Relaxed structures from a DFT study of the reaction B2H6(g) → BH3* + BH3(g) (dissociative adsorption) at two neighbouring rebonded atoms at a step's foot (bare Ge and bare Ge) on otherwise H-covered Si(001)-2×1 with rebonded SB steps

They can include metastable forms and reference structures, such as a clean host or a free molecule. Learned potentials proposed many of the starting structures, and made any amorphous part.

A slab (BGe2H93Si202), relaxed in r2SCAN+rVV10 with the first 128 atoms held:
298
Lattice="15.3748 0 0 0 30.7495 0 0 0 25" pbc="T T F"
H 1.922 0.789 6
H 5.766 0.789 6
H 9.609 0.789 6
H 13.453 0.789 6
H 1.922 3.055 6
H 5.766 3.055 6
H 9.609 3.055 6
H 13.453 3.055 6
H 1.922 4.633 6
H 5.766 4.633 6
H 9.609 4.633 6
H 13.453 4.633 6
H 1.922 6.899 6
H 5.766 6.899 6
H 9.609 6.899 6
H 13.453 6.899 6
H 1.922 8.476 6
H 5.766 8.476 6
H 9.609 8.476 6
H 13.453 8.476 6
H 1.922 10.742 6
H 5.766 10.742 6
H 9.609 10.742 6
H 13.453 10.742 6
H 1.922 12.32 6
H 5.766 12.32 6
H 9.609 12.32 6
H 13.453 12.32 6
H 1.922 14.586 6
H 5.766 14.586 6
H 9.609 14.586 6
H 13.453 14.586 6
H 1.922 16.164 6
H 5.766 16.164 6
H 9.609 16.164 6
H 13.453 16.164 6
H 1.922 18.43 6
H 5.766 18.43 6
H 9.609 18.43 6
H 13.453 18.43 6
H 1.922 20.007 6
H 5.766 20.007 6
H 9.609 20.007 6
H 13.453 20.007 6
H 1.922 22.273 6
H 5.766 22.273 6
H 9.609 22.273 6
H 13.453 22.273 6
H 1.922 23.851 6
H 5.766 23.851 6
H 9.609 23.851 6
H 13.453 23.851 6
H 1.922 26.117 6
H 5.766 26.117 6
H 9.609 26.117 6
H 13.453 26.117 6
H 1.922 27.695 6
H 5.766 27.695 6
H 9.609 27.695 6
H 13.453 27.695 6
H 1.922 29.961 6
H 5.766 29.961 6
H 9.609 29.961 6
H 13.453 29.961 6
Si 1.922 1.922 6.968
Si 5.766 1.922 6.968
Si 9.609 1.922 6.968
Si 13.453 1.922 6.968
Si 1.922 5.766 6.968
Si 5.766 5.766 6.968
Si 9.609 5.766 6.968
Si 13.453 5.766 6.968
Si 1.922 9.609 6.968
Si 5.766 9.609 6.968
Si 9.609 9.609 6.968
Si 13.453 9.609 6.968
Si 1.922 13.453 6.968
Si 5.766 13.453 6.968
Si 9.609 13.453 6.968
Si 13.453 13.453 6.968
Si 1.922 17.297 6.968
Si 5.766 17.297 6.968
Si 9.609 17.297 6.968
Si 13.453 17.297 6.968
Si 1.922 21.14 6.968
Si 5.766 21.14 6.968
Si 9.609 21.14 6.968
Si 13.453 21.14 6.968
Si 1.922 24.984 6.968
Si 5.766 24.984 6.968
Si 9.609 24.984 6.968
Si 13.453 24.984 6.968
Si 1.922 28.828 6.968
Si 5.766 28.828 6.968
Si 9.609 28.828 6.968
Si 13.453 28.828 6.968
Si 0 1.922 8.327
Si 3.844 1.922 8.327
Si 7.687 1.922 8.327
Si 11.531 1.922 8.327
Si 0 5.766 8.327
Si 3.844 5.766 8.327
Si 7.687 5.766 8.327
Si 11.531 5.766 8.327
Si 0 9.609 8.327
Si 3.844 9.609 8.327
Si 7.687 9.609 8.327
Si 11.531 9.609 8.327
Si 0 13.453 8.327
Si 3.844 13.453 8.327
Si 7.687 13.453 8.327
Si 11.531 13.453 8.327
Si 0 17.297 8.327
Si 3.844 17.297 8.327
Si 7.687 17.297 8.327
Si 11.531 17.297 8.327
Si 0 21.14 8.327
Si 3.844 21.14 8.327
Si 7.687 21.14 8.327
Si 11.531 21.14 8.327
Si 0 24.984 8.327
Si 3.844 24.984 8.327
Si 7.687 24.984 8.327
Si 11.531 24.984 8.327
Si 0 28.828 8.327
Si 3.844 28.828 8.327
Si 7.687 28.828 8.327
Si 11.531 28.828 8.327
Si 0.002 3.843 9.63
Si 3.844 3.843 9.63
Si 7.688 3.844 9.63
Si 11.53 3.844 9.631
Si 3.883 11.52 9.638
Si 7.629 11.535 9.595
Si 11.574 11.533 9.599
Si 15.342 11.518 9.64
Si 3.863 26.911 9.615
Si 7.668 26.911 9.615
Si 11.551 26.911 9.616
Si 15.355 26.911 9.616
Si 3.87 15.379 9.671
Si 7.657 15.383 9.667
Si 11.557 15.382 9.668
Si 15.35 15.379 9.673
Si 3.875 19.219 9.71
Si 7.653 19.22 9.71
Si 11.563 19.219 9.711
Si 15.342 19.219 9.711
Si 3.868 23.057 9.668
Si 7.662 23.057 9.668
Si 11.556 23.057 9.668
Si 15.35 23.057 9.669
Si 0.004 7.719 9.798
Si 3.856 7.723 9.805
Si 7.669 7.708 9.78
Si 11.546 7.711 9.781
Si 3.846 30.719 9.794
Si 7.686 30.719 9.794
Si 11.533 30.719 9.794
Si 15.373 30.719 9.795
Si 9.601 11.575 10.761
Si 1.923 3.842 10.945
Si 5.766 3.842 10.944
Si 9.609 3.846 10.946
Si 13.454 3.836 10.942
Si 1.926 11.493 10.874
Si 9.607 15.409 10.941
Si 1.922 26.939 10.869
Si 9.609 26.943 10.869
Si 5.786 11.546 11.021
Si 13.428 11.55 11.017
Si 1.923 15.376 10.958
Si 1.922 19.217 11.007
Si 9.608 19.231 11.004
Si 1.922 23.055 10.953
Si 9.609 23.062 10.951
Si 5.765 26.858 10.957
Si 13.453 26.857 10.957
Si 5.766 15.417 11.08
Si 13.451 15.42 11.079
Si 5.765 23.01 11.072
Si 13.453 23.009 11.072
Si 9.607 7.727 11.168
Si 1.928 7.756 11.239
Si 5.764 19.219 11.172
Si 13.453 19.217 11.173
Si 1.922 30.678 11.234
Si 5.766 30.659 11.245
Si 9.609 30.681 11.234
Si 13.453 30.658 11.245
Si 5.777 7.787 11.277
Si 13.456 7.76 11.255
Si 9.586 13.423 12.135
Si 1.926 13.388 12.17
Si 1.922 25.043 12.161
Si 9.609 25.048 12.161
Si 9.516 9.861 12.268
Si 1.922 17.267 12.305
Si 9.604 17.286 12.303
Si 1.921 21.167 12.304
Si 9.608 21.177 12.303
Si 5.765 24.967 12.338
Si 13.453 24.967 12.338
Si 1.924 2.008 12.428
Si 5.767 2.003 12.427
Si 9.609 2.011 12.428
Si 13.453 2 12.428
Si 1.925 5.675 12.431
Si 5.768 5.68 12.427
Si 9.608 5.683 12.429
Si 13.456 5.67 12.428
Si 5.779 13.464 12.362
Si 13.451 13.465 12.364
Si 1.941 9.846 12.53
Si 1.922 28.587 12.525
Si 9.609 28.591 12.525
Si 13.47 9.824 12.646
Si 5.763 17.273 12.552
Si 13.453 17.271 12.558
Si 5.764 21.166 12.554
Si 13.453 21.165 12.556
Si 5.765 28.558 12.559
Si 13.453 28.557 12.559
Si 5.834 9.863 12.675
Si 0 2.633 13.642
Si 3.847 2.636 13.642
Si 7.688 2.64 13.643
Si 11.532 2.64 13.642
Si 0.002 5.044 13.644
Si 3.848 5.046 13.644
Si 7.687 5.051 13.645
Si 11.531 5.052 13.642
Ge 11.325 10.667 13.619
Si 0.068 13.132 13.584
Si 3.786 13.129 13.58
Si 7.77 13.141 13.583
Si 11.432 13.214 13.559
Si 0.062 25.303 13.567
Si 3.781 25.303 13.567
Si 7.749 25.307 13.566
Si 11.468 25.307 13.567
Si 0.024 27.802 13.736
Si 3.82 27.802 13.736
Si 7.711 27.805 13.736
Si 11.507 27.805 13.736
Si 0.056 10.632 13.767
Si 3.833 10.626 13.767
Si 0.116 17.181 13.806
Si 3.728 17.181 13.805
Si 7.798 17.197 13.802
Si 11.412 17.203 13.801
Si 0.115 21.257 13.804
Si 3.728 21.257 13.803
Si 7.801 21.265 13.802
Si 11.415 21.266 13.803
Ge 7.894 10.6 13.897
Si 0.717 15.072 14.91
Si 3.137 15.068 14.906
Si 8.382 15.089 14.898
Si 10.794 15.114 14.917
Si 0.711 23.37 14.9
Si 3.132 23.37 14.9
Si 8.398 23.376 14.901
Si 10.819 23.377 14.901
H 0.001 2.106 15.039
H 3.845 2.107 15.039
H 7.689 2.111 15.039
H 11.531 2.115 15.04
H -0.001 5.571 15.041
H 3.846 5.572 15.042
H 7.69 5.577 15.042
H 11.532 5.58 15.038
Si 0.715 19.22 14.981
Si 3.129 19.219 14.98
Si 8.397 19.231 14.98
Si 10.812 19.235 14.982
H 10.472 10.241 15.061
H 0.039 28.293 15.146
H 3.804 28.293 15.146
H 7.726 28.296 15.145
H 11.492 28.296 15.145
H 0.099 10.149 15.178
H 3.753 10.155 15.181
H 9.229 8.675 15.427
B 9.14 9.872 15.468
H 0.229 15.073 16.322
H 3.62 15.075 16.319
H 7.89 15.092 16.309
H 11.307 15.088 16.319
H 0.227 23.369 16.314
H 3.616 23.369 16.313
H 7.913 23.375 16.314
H 11.304 23.375 16.314
H 0.221 19.219 16.391
H 3.623 19.219 16.39
H 7.904 19.23 16.39
H 11.308 19.23 16.391
H 9.124 10.435 16.524

A slab (B2Ge2H96Si202), relaxed in r2SCAN+rVV10 with the first 128 atoms held:
302
Lattice="15.3748 0 0 0 30.7495 0 0 0 25" pbc="T T F"
H 1.922 0.789 6
H 5.766 0.789 6
H 9.609 0.789 6
H 13.453 0.789 6
H 1.922 3.055 6
H 5.766 3.055 6
H 9.609 3.055 6
H 13.453 3.055 6
H 1.922 4.633 6
H 5.766 4.633 6
H 9.609 4.633 6
H 13.453 4.633 6
H 1.922 6.899 6
H 5.766 6.899 6
H 9.609 6.899 6
H 13.453 6.899 6
H 1.922 8.476 6
H 5.766 8.476 6
H 9.609 8.476 6
H 13.453 8.476 6
H 1.922 10.742 6
H 5.766 10.742 6
H 9.609 10.742 6
H 13.453 10.742 6
H 1.922 12.32 6
H 5.766 12.32 6
H 9.609 12.32 6
H 13.453 12.32 6
H 1.922 14.586 6
H 5.766 14.586 6
H 9.609 14.586 6
H 13.453 14.586 6
H 1.922 16.164 6
H 5.766 16.164 6
H 9.609 16.164 6
H 13.453 16.164 6
H 1.922 18.43 6
H 5.766 18.43 6
H 9.609 18.43 6
H 13.453 18.43 6
H 1.922 20.007 6
H 5.766 20.007 6
H 9.609 20.007 6
H 13.453 20.007 6
H 1.922 22.273 6
H 5.766 22.273 6
H 9.609 22.273 6
H 13.453 22.273 6
H 1.922 23.851 6
H 5.766 23.851 6
H 9.609 23.851 6
H 13.453 23.851 6
H 1.922 26.117 6
H 5.766 26.117 6
H 9.609 26.117 6
H 13.453 26.117 6
H 1.922 27.695 6
H 5.766 27.695 6
H 9.609 27.695 6
H 13.453 27.695 6
H 1.922 29.961 6
H 5.766 29.961 6
H 9.609 29.961 6
H 13.453 29.961 6
Si 1.922 1.922 6.968
Si 5.766 1.922 6.968
Si 9.609 1.922 6.968
Si 13.453 1.922 6.968
Si 1.922 5.766 6.968
Si 5.766 5.766 6.968
Si 9.609 5.766 6.968
Si 13.453 5.766 6.968
Si 1.922 9.609 6.968
Si 5.766 9.609 6.968
Si 9.609 9.609 6.968
Si 13.453 9.609 6.968
Si 1.922 13.453 6.968
Si 5.766 13.453 6.968
Si 9.609 13.453 6.968
Si 13.453 13.453 6.968
Si 1.922 17.297 6.968
Si 5.766 17.297 6.968
Si 9.609 17.297 6.968
Si 13.453 17.297 6.968
Si 1.922 21.14 6.968
Si 5.766 21.14 6.968
Si 9.609 21.14 6.968
Si 13.453 21.14 6.968
Si 1.922 24.984 6.968
Si 5.766 24.984 6.968
Si 9.609 24.984 6.968
Si 13.453 24.984 6.968
Si 1.922 28.828 6.968
Si 5.766 28.828 6.968
Si 9.609 28.828 6.968
Si 13.453 28.828 6.968
Si 0 1.922 8.327
Si 3.844 1.922 8.327
Si 7.687 1.922 8.327
Si 11.531 1.922 8.327
Si 0 5.766 8.327
Si 3.844 5.766 8.327
Si 7.687 5.766 8.327
Si 11.531 5.766 8.327
Si 0 9.609 8.327
Si 3.844 9.609 8.327
Si 7.687 9.609 8.327
Si 11.531 9.609 8.327
Si 0 13.453 8.327
Si 3.844 13.453 8.327
Si 7.687 13.453 8.327
Si 11.531 13.453 8.327
Si 0 17.297 8.327
Si 3.844 17.297 8.327
Si 7.687 17.297 8.327
Si 11.531 17.297 8.327
Si 0 21.14 8.327
Si 3.844 21.14 8.327
Si 7.687 21.14 8.327
Si 11.531 21.14 8.327
Si 0 24.984 8.327
Si 3.844 24.984 8.327
Si 7.687 24.984 8.327
Si 11.531 24.984 8.327
Si 0 28.828 8.327
Si 3.844 28.828 8.327
Si 7.687 28.828 8.327
Si 11.531 28.828 8.327
Si 0.001 3.843 9.63
Si 3.845 3.843 9.63
Si 7.688 3.844 9.631
Si 11.53 3.844 9.631
Si 3.877 11.524 9.627
Si 7.649 11.531 9.61
Si 11.56 11.53 9.609
Si 15.355 11.524 9.624
Si 3.863 26.911 9.615
Si 7.668 26.911 9.615
Si 11.551 26.911 9.616
Si 15.355 26.911 9.616
Si 3.868 15.381 9.668
Si 7.659 15.382 9.669
Si 11.555 15.381 9.669
Si 15.351 15.38 9.67
Si 3.875 19.219 9.71
Si 7.653 19.219 9.71
Si 11.563 19.219 9.711
Si 15.342 19.219 9.711
Si 3.868 23.057 9.668
Si 7.662 23.057 9.668
Si 11.556 23.057 9.668
Si 15.35 23.057 9.669
Si 0.006 7.715 9.792
Si 3.851 7.719 9.798
Si 7.674 7.713 9.789
Si 11.537 7.714 9.787
Si -0.001 30.719 9.794
Si 3.846 30.719 9.794
Si 7.685 30.719 9.794
Si 11.533 30.719 9.794
Si 9.606 11.539 10.826
Si 1.923 3.842 10.944
Si 5.766 3.843 10.945
Si 9.609 3.845 10.947
Si 13.454 3.837 10.944
Si 1.927 11.496 10.87
Si 1.922 26.94 10.869
Si 9.609 26.942 10.868
Si 5.775 11.56 10.995
Si 13.446 11.569 10.979
Si 1.922 15.379 10.955
Si 9.607 15.395 10.95
Si 1.921 19.218 11.006
Si 9.608 19.226 11.005
Si 1.922 23.056 10.953
Si 9.609 23.06 10.951
Si 5.765 26.858 10.957
Si 13.453 26.857 10.957
Si 5.763 15.423 11.075
Si 13.452 15.427 11.074
Si 5.765 23.01 11.072
Si 13.453 23.009 11.072
Si 9.608 7.737 11.204
Si 1.926 7.755 11.236
Si 13.459 7.752 11.238
Si 5.764 19.22 11.173
Si 13.452 19.219 11.174
Si 1.922 30.678 11.234
Si 5.766 30.66 11.245
Si 9.609 30.68 11.233
Si 13.454 30.657 11.244
Si 5.766 7.783 11.263
Si 1.926 13.392 12.164
Si 9.588 13.412 12.16
Si 1.922 25.043 12.161
Si 9.609 25.046 12.161
Si 5.771 13.47 12.348
Si 13.457 13.471 12.35
Si 1.921 17.269 12.305
Si 9.604 17.28 12.304
Si 1.921 21.168 12.304
Si 9.608 21.174 12.303
Si 5.765 24.968 12.338
Si 13.453 24.967 12.338
Si 1.923 2.008 12.428
Si 5.767 2.003 12.427
Si 9.608 2.009 12.428
Si 13.454 1.999 12.426
Si 1.924 5.674 12.431
Si 5.767 5.682 12.427
Si 9.61 5.678 12.435
Si 13.454 5.67 12.432
Si 9.513 9.85 12.398
Si 1.932 9.847 12.525
Si 1.922 28.588 12.525
Si 9.609 28.59 12.525
Si 13.506 9.835 12.57
Si 5.785 9.868 12.62
Si 5.763 17.274 12.553
Si 13.452 17.273 12.558
Si 5.764 21.166 12.555
Si 13.452 21.166 12.556
Si 5.765 28.558 12.559
Si 13.453 28.557 12.559
Si 0 2.633 13.642
Si 3.846 2.636 13.642
Si 7.687 2.639 13.643
Si 11.533 2.633 13.64
Si 0.002 5.044 13.645
Si 3.848 5.047 13.644
Si 11.532 5.043 13.647
Si 7.685 5.051 13.647
Ge 11.447 10.652 13.589
Si 0.068 13.136 13.576
Si 3.784 13.13 13.573
Si 7.747 13.14 13.583
Si 11.453 13.213 13.564
Si 0.062 25.303 13.567
Si 3.781 25.304 13.567
Si 7.749 25.307 13.566
Si 11.468 25.307 13.566
Si 0.024 27.802 13.736
Si 3.82 27.802 13.736
Si 7.711 27.804 13.736
Si 11.507 27.804 13.736
Si 0.049 10.637 13.751
Si 3.819 10.628 13.751
Si 0.116 17.182 13.806
Si 3.728 17.181 13.804
Si 7.798 17.194 13.804
Si 11.411 17.201 13.803
Si 0.115 21.257 13.804
Si 3.728 21.257 13.803
Si 7.801 21.264 13.803
Si 11.414 21.265 13.803
Ge 7.755 10.592 13.909
Si 0.715 15.072 14.907
Si 3.135 15.067 14.903
Si 8.378 15.084 14.901
Si 10.795 15.111 14.923
Si 0.711 23.37 14.901
Si 3.132 23.37 14.9
Si 8.398 23.376 14.901
Si 10.818 23.376 14.901
H 0.001 2.106 15.039
H 3.845 2.108 15.039
H 7.688 2.11 15.04
H 11.532 2.106 15.037
H 0 5.572 15.042
H 3.845 5.573 15.041
H 7.686 5.579 15.044
H 11.538 5.554 15.048
Si 0.715 19.22 14.981
Si 3.129 19.219 14.98
Si 8.397 19.23 14.98
Si 10.812 19.234 14.982
H 10.994 8.201 15.116
H 0.039 28.293 15.146
H 3.804 28.294 15.146
H 7.727 28.295 15.145
H 11.492 28.295 15.145
H 9.415 9.195 15.216
H 0.059 10.14 15.158
H 3.766 10.149 15.164
H 11.259 10.261 15.254
B 10.618 9.191 15.678
B 8.54 10.013 15.785
H 8.984 10.998 16.296
H 0.227 15.07 16.319
H 3.618 15.072 16.316
H 7.894 15.092 16.315
H 11.301 15.093 16.327
H 0.227 23.369 16.314
H 3.616 23.369 16.314
H 7.913 23.374 16.313
H 11.304 23.374 16.314
H 0.221 19.219 16.391
H 3.622 19.219 16.39
H 7.903 19.229 16.39
H 11.308 19.228 16.391
H 7.879 9.277 16.456
H 10.822 9.323 16.844

A slab (B2Ge2H96Si202), relaxed in r2SCAN+rVV10 with the first 128 atoms held:
302
Lattice="15.3748 0 0 0 30.7495 0 0 0 25" pbc="T T F"
H 1.922 0.789 6
H 5.766 0.789 6
H 9.609 0.789 6
H 13.453 0.789 6
H 1.922 3.055 6
H 5.766 3.055 6
H 9.609 3.055 6
H 13.453 3.055 6
H 1.922 4.633 6
H 5.766 4.633 6
H 9.609 4.633 6
H 13.453 4.633 6
H 1.922 6.899 6
H 5.766 6.899 6
H 9.609 6.899 6
H 13.453 6.899 6
H 1.922 8.476 6
H 5.766 8.476 6
H 9.609 8.476 6
H 13.453 8.476 6
H 1.922 10.742 6
H 5.766 10.742 6
H 9.609 10.742 6
H 13.453 10.742 6
H 1.922 12.32 6
H 5.766 12.32 6
H 9.609 12.32 6
H 13.453 12.32 6
H 1.922 14.586 6
H 5.766 14.586 6
H 9.609 14.586 6
H 13.453 14.586 6
H 1.922 16.164 6
H 5.766 16.164 6
H 9.609 16.164 6
H 13.453 16.164 6
H 1.922 18.43 6
H 5.766 18.43 6
H 9.609 18.43 6
H 13.453 18.43 6
H 1.922 20.007 6
H 5.766 20.007 6
H 9.609 20.007 6
H 13.453 20.007 6
H 1.922 22.273 6
H 5.766 22.273 6
H 9.609 22.273 6
H 13.453 22.273 6
H 1.922 23.851 6
H 5.766 23.851 6
H 9.609 23.851 6
H 13.453 23.851 6
H 1.922 26.117 6
H 5.766 26.117 6
H 9.609 26.117 6
H 13.453 26.117 6
H 1.922 27.695 6
H 5.766 27.695 6
H 9.609 27.695 6
H 13.453 27.695 6
H 1.922 29.961 6
H 5.766 29.961 6
H 9.609 29.961 6
H 13.453 29.961 6
Si 1.922 1.922 6.968
Si 5.766 1.922 6.968
Si 9.609 1.922 6.968
Si 13.453 1.922 6.968
Si 1.922 5.766 6.968
Si 5.766 5.766 6.968
Si 9.609 5.766 6.968
Si 13.453 5.766 6.968
Si 1.922 9.609 6.968
Si 5.766 9.609 6.968
Si 9.609 9.609 6.968
Si 13.453 9.609 6.968
Si 1.922 13.453 6.968
Si 5.766 13.453 6.968
Si 9.609 13.453 6.968
Si 13.453 13.453 6.968
Si 1.922 17.297 6.968
Si 5.766 17.297 6.968
Si 9.609 17.297 6.968
Si 13.453 17.297 6.968
Si 1.922 21.14 6.968
Si 5.766 21.14 6.968
Si 9.609 21.14 6.968
Si 13.453 21.14 6.968
Si 1.922 24.984 6.968
Si 5.766 24.984 6.968
Si 9.609 24.984 6.968
Si 13.453 24.984 6.968
Si 1.922 28.828 6.968
Si 5.766 28.828 6.968
Si 9.609 28.828 6.968
Si 13.453 28.828 6.968
Si 0 1.922 8.327
Si 3.844 1.922 8.327
Si 7.687 1.922 8.327
Si 11.531 1.922 8.327
Si 0 5.766 8.327
Si 3.844 5.766 8.327
Si 7.687 5.766 8.327
Si 11.531 5.766 8.327
Si 0 9.609 8.327
Si 3.844 9.609 8.327
Si 7.687 9.609 8.327
Si 11.531 9.609 8.327
Si 0 13.453 8.327
Si 3.844 13.453 8.327
Si 7.687 13.453 8.327
Si 11.531 13.453 8.327
Si 0 17.297 8.327
Si 3.844 17.297 8.327
Si 7.687 17.297 8.327
Si 11.531 17.297 8.327
Si 0 21.14 8.327
Si 3.844 21.14 8.327
Si 7.687 21.14 8.327
Si 11.531 21.14 8.327
Si 0 24.984 8.327
Si 3.844 24.984 8.327
Si 7.687 24.984 8.327
Si 11.531 24.984 8.327
Si 0 28.828 8.327
Si 3.844 28.828 8.327
Si 7.687 28.828 8.327
Si 11.531 28.828 8.327
Si 0.001 3.843 9.63
Si 3.844 3.843 9.63
Si 7.687 3.843 9.63
Si 11.53 3.843 9.631
Si 3.876 11.525 9.624
Si 7.656 11.529 9.614
Si 11.556 11.529 9.611
Si 15.356 11.524 9.622
Si 3.863 26.911 9.615
Si 7.668 26.911 9.615
Si 11.551 26.911 9.616
Si 15.355 26.911 9.616
Si 3.869 15.381 9.669
Si 7.66 15.382 9.669
Si 11.555 15.381 9.669
Si 15.352 15.381 9.669
Si 3.876 19.219 9.71
Si 7.654 19.219 9.71
Si 11.563 19.219 9.711
Si 15.342 19.219 9.711
Si 3.868 23.057 9.668
Si 7.662 23.057 9.668
Si 11.556 23.057 9.668
Si 15.35 23.057 9.669
Si 0.005 7.715 9.791
Si 3.849 7.718 9.797
Si 7.675 7.713 9.789
Si 11.535 7.714 9.787
Si 3.846 30.719 9.794
Si 7.685 30.719 9.794
Si 11.533 30.719 9.795
Si 15.373 30.719 9.795
Si 9.609 11.525 10.844
Si 1.923 3.842 10.944
Si 5.766 3.843 10.945
Si 9.608 3.843 10.946
Si 13.453 3.838 10.943
Si 1.927 11.497 10.87
Si 1.922 26.94 10.869
Si 9.609 26.942 10.868
Si 5.774 11.565 10.988
Si 13.447 11.574 10.973
Si 1.923 15.38 10.954
Si 9.607 15.391 10.951
Si 1.922 19.218 11.006
Si 9.608 19.224 11.005
Si 1.922 23.056 10.953
Si 9.609 23.059 10.952
Si 5.765 26.858 10.957
Si 13.453 26.857 10.957
Si 5.764 15.423 11.076
Si 13.453 15.431 11.072
Si 5.765 23.01 11.072
Si 13.453 23.01 11.072
Si 9.606 7.739 11.207
Si 1.925 7.755 11.236
Si 13.458 7.755 11.237
Si 5.764 19.219 11.173
Si 13.452 19.22 11.174
Si 1.922 30.679 11.234
Si 5.765 30.659 11.245
Si 9.609 30.68 11.234
Si 13.453 30.658 11.245
Si 5.764 7.779 11.258
Si 1.927 13.393 12.163
Si 9.589 13.409 12.163
Si 1.922 25.043 12.161
Si 9.609 25.046 12.161
Si 5.773 13.47 12.35
Si 13.461 13.476 12.345
Si 1.922 17.269 12.305
Si 9.605 17.278 12.304
Si 1.922 21.168 12.304
Si 9.608 21.173 12.303
Si 5.765 24.967 12.338
Si 13.453 24.967 12.338
Si 1.923 2.008 12.428
Si 5.766 2.002 12.427
Si 9.608 2.009 12.429
Si 13.452 2.001 12.428
Si 1.923 5.675 12.43
Si 5.766 5.681 12.428
Si 9.606 5.677 12.43
Si 13.454 5.673 12.429
Si 9.518 9.837 12.429
Si 1.928 9.848 12.523
Si 1.922 28.588 12.525
Si 9.609 28.59 12.525
Si 13.506 9.842 12.564
Si 5.769 9.867 12.602
Si 5.764 17.274 12.554
Si 13.453 17.274 12.558
Si 5.765 21.166 12.555
Si 13.453 21.166 12.556
Si 5.765 28.558 12.559
Si 13.453 28.557 12.559
Si -0.001 2.635 13.642
Si 3.846 2.636 13.642
Si 7.686 2.639 13.643
Si 11.531 2.639 13.642
Si 0.001 5.045 13.644
Si 3.847 5.047 13.644
Si 7.684 5.05 13.647
Si 11.53 5.051 13.643
Ge 11.457 10.67 13.604
Si 0.069 13.138 13.574
Si 3.784 13.131 13.572
Si 7.749 13.14 13.59
Si 11.46 13.217 13.56
Si 0.062 25.303 13.567
Si 3.781 25.304 13.567
Si 7.749 25.306 13.566
Si 11.468 25.306 13.566
Si 0.047 10.64 13.749
Si 3.814 10.629 13.749
Si 0.024 27.802 13.736
Si 3.82 27.802 13.736
Si 7.711 27.804 13.736
Si 11.507 27.804 13.736
Si 0.116 17.182 13.805
Si 3.728 17.181 13.804
Si 7.799 17.194 13.805
Si 11.412 17.199 13.803
Si 0.115 21.257 13.804
Si 3.728 21.257 13.804
Si 7.802 21.264 13.803
Si 11.415 21.265 13.803
Ge 7.724 10.583 13.895
Si 0.716 15.072 14.907
Si 3.136 15.067 14.903
Si 8.381 15.085 14.905
Si 10.798 15.109 14.925
Si 0.712 23.37 14.901
Si 3.132 23.37 14.901
Si 8.398 23.375 14.901
Si 10.819 23.376 14.901
H 0 2.108 15.04
H 3.844 2.108 15.039
H 7.687 2.109 15.039
H 11.531 2.113 15.04
H -0.001 5.573 15.041
H 3.844 5.573 15.041
H 7.687 5.574 15.044
H 11.532 5.579 15.039
Si 0.715 19.22 14.981
Si 3.13 19.219 14.981
Si 8.398 19.23 14.98
Si 10.813 19.233 14.982
H 0.039 28.293 15.146
H 3.804 28.294 15.146
H 7.727 28.295 15.145
H 11.492 28.295 15.145
H 11.389 9.951 15.169
H 0.055 10.141 15.155
H 3.771 10.146 15.16
H 8.675 8.652 15.549
H 9.485 10.634 15.531
B 8.451 9.814 15.712
B 10.572 10.323 16.152
H 0.227 15.07 16.318
H 3.619 15.071 16.316
H 7.897 15.095 16.318
H 11.304 15.09 16.329
H 0.227 23.37 16.314
H 3.617 23.369 16.314
H 7.913 23.374 16.313
H 11.304 23.373 16.314
H 0.221 19.219 16.391
H 3.623 19.219 16.39
H 7.905 19.229 16.39
H 11.309 19.228 16.391
H 10.908 11.392 16.564
H 7.919 10.187 16.714
H 10.672 9.342 16.817
